Computed values

At the rev-vdW-DF2 level, gaseous Ta(C5H15N2Si)2(C7H7)(NtBu) (C5H15N2Si has SMILES CN(C)[N-][Si](C)(C)C, C7H7 has SMILES [CH2-]c1ccccc1) (from the crystal with space group P21/c, 4 formula units per primitive cell) shows a permanent dipole moment of 4.24 D, a mean Ta–N bond distance of 2.106 Å and a mean Ta–C bond distance of 2.243 Å.
According to scalar-relativistic r²SCAN, a free pair of neutral helium and bismuth atoms (lowest-energy state found, μ > 0 for Bi(δ+) polarity) has a net electric dipole at a pair distance of 1.4 Å of -1.07 D, a net electric dipole at a pair distance of 1.5 Å of -0.93 D, a net electric dipole at a pair distance of 1.6 Å of -0.81 D, a net electric dipole at a pair distance of 1.8 Å of -0.60 D, a net electric dipole at a pair distance of 2 Å of -1.56 D and a net electric dipole at a pair distance of 2.2 Å of -1.15 D.
According to ωB97X-D3(BJ), gaseous RhH(C2H4)(SiH3)(acac) (acac: acetylacetonate) has a total dipole moment of 2.56 D.
At the PBE0-D3(BJ) level, gaseous Ru(C2H5)Cp(CO)2 shows a total dipole moment of 3.16 D, a highest occupied molecular orbital (HOMO) level of -6.56 eV, a calculated H-L gap of 5.86 eV, an E_ZPE of 441.0 kJ mol⁻¹ and a molar entropy in the standard state at 298 K of 464 J/(mol K).